{"formula": "Zr3Pd3NiAs4", "sg": "#6", "xc": "TM", "average DOS within approximately ±0.4 eV of the Fermi level [states/eV per atom]": 0.316}
{"formula": "PdAuSb2", "case": "(10-10) film, about 15 Å thick, with Sn for the outermost Sb", "xc": "optB86b-vdW", "average DOS within approximately ±0.2 eV of the Fermi level [states/eV per atom]": 0.435}
{"formula": "IrPtSn4", "sg": "#123", "xc": "HSEsol", "average DOS within approximately ±0.2 eV of the Fermi level [states/eV per atom]": 0.206}
{"formula": "α-V2O5", "xc": "r2SCAN meta-GGA", "cell parameter a [angstrom]": 3.541, "b lattice parameter [angstrom]": 11.52, "lab value": "a = 11.51, c = 4.37 Å (single crystal, on the paper's own axes)"}
{"formula": "InBi", "sg": "#129", "case": "(101) surface plane, 13.8 Å thick", "xc": "DFT (PBEsol)", "remark": "doubtful", "average DOS within approximately ±0.2 eV of the Fermi level [states/eV per atom]": 0.356}
{"formula": "Ca2MgPAs", "sg": "#36", "case": "(010) surface plane, 7.9 Å thick", "xc": "HISS", "theoretical direct gap E_g,dir [eV]": 1.817}
{"formula": "BaCaZnTe3", "sg": "#63", "case": "neutral V_Ba, pure-element reservoirs, 36-atom supercell", "xc": "DFT (PBEsol)", "ΔE_f [eV]": 5.34}
{"formula": "NaBTiO4", "sg": "I-4", "case": "In substituting for B, 1 in 5", "xc": "r2SCAN+D3(BJ)", "remark": "doubtful: it includes the strain energy of another functional's geometry", "ΔE_sub [eV]": 3.19}